Calculations on Pb3MgSe4 in Pm-3m, cubic with PET-OMat-S (machine-learned potential) (remark: doubtful: the cell and its end members may not have kept one structure) yield an enthalpy of mixing ΔH_mix from the Fm-3m end members PbSe and MgSe of 85.08 meV per atom.